First-principles data

[r2SCAN meta-GGA] Al2N (P3m1): net magnetic moment = 0.0 μB per atom
[HSE06 hybrid DFT] fluorite-type SnO2: net magnetic moment = 0.0 μB per atom
[r2SCAN meta-GGA] CaLaPt4 (F-43m): net magnetic moment = 0.0 μB per atom
[SCAN] CaAs2O6 (P-31m): net magnetic moment = 0.0 μB per atom
[r2SCAN meta-GGA] MgNiW4N8 (P2/m): net magnetic moment = 0.0 μB per atom
[r²SCAN+rVV10] CaMg2Mn2(CN2)5 (P-1): net magnetic moment = 0.0 μB per atom
[r2SCAN meta-GGA] Y2TaSnC2 (P63/mmc): net magnetic moment = 0.0 μB per atom
[r2SCAN meta-GGA] Hf3Pb2CN (P21/m): net magnetic moment = 0.0 μB per atom
[r2SCAN meta-GGA] Co21Ge2B6 (Fm-3m): net magnetic moment = 0.9 μB per atom [experimental value: saturation moment per atom 0.406 μB (tau (Cr23C6 type), per Co atom, extrapolated to 0 K and infinite field)]
[r2SCAN meta-GGA] Rb3Ac2AuS4 (R-3m): net magnetic moment = 0.0 μB per atom
[r²SCAN+D4] LaSb3S6 (P21/m): net magnetic moment = 0.0 μB per atom
[r2SCAN meta-GGA] Fe3Ir5 (Cmmm): net magnetic moment = 0.0 μB per atom
[HSE06 hybrid DFT] Sr7Pd8AuF48 (P-1) (remark: the magnetic order is undecided): net magnetic moment = 0.0 μB per atom
[HSEsol] Zn2PCl (I-42d): net magnetic moment = 0.0 μB per atom
[r2SCAN meta-GGA] Fe3Al8 (C2/c): net magnetic moment = 0.0 μB per atom
[r2SCAN meta-GGA] Cu2NiAl (F-43m): net magnetic moment = 0.0 μB per atom
[HSE06 hybrid DFT] CdZnO2 (Pna21): net magnetic moment = 0.0 μB per atom
[r2SCAN meta-GGA] Na3TaS4 (P-421c): net magnetic moment = 0.0 μB per atom
[r2SCAN meta-GGA] Co2RhPd2 (I4/mmm): net magnetic moment = 1.2 μB per atom
[r2SCAN meta-GGA] LiPt4Sn7 (P-43m): net magnetic moment = 0.0 μB per atom
[DFT (PBEsol)] YTiNb26V26C54 (P-3m1): net magnetic moment = 0.0 μB per atom
[r2SCAN meta-GGA] Ca2PbY2O4(BO3)2 (P21/c): net magnetic moment = 0.0 μB per atom
[r2SCAN meta-GGA] BaLa2Rh (R3m) (remark: the magnetic order is undecided): net magnetic moment = 0.0 μB per atom
[DFT (PBEsol)] Ti2TcAl (Pmma): net magnetic moment = 0.0 μB per atom
[r²SCANh] Ca23HgSb8(BO3)8 (P1): net magnetic moment = 0.0 μB per atom
[r²SCAN+rVV10] SrGaSbO (P63mc): net magnetic moment = 0.0 μB per atom
[r2SCAN meta-GGA] Pd8AuZn2 (C2/m): net magnetic moment = 0.0 μB per atom
[r2SCAN meta-GGA] Ti3W4C7 (P63/mmc): net magnetic moment = 0.0 μB per atom
[r²SCANh] AgPH2S (P41): net magnetic moment = 0.0 μB per atom
[r2SCAN meta-GGA] Na2WO4 (P-1): net magnetic moment = 0.0 μB per atom
[revTPSS] LaSi (I41/amd): net magnetic moment = 0.0 μB per atom
[r2SCAN meta-GGA] Li2MgMo6Se8 (P1): net magnetic moment = 0.0 μB per atom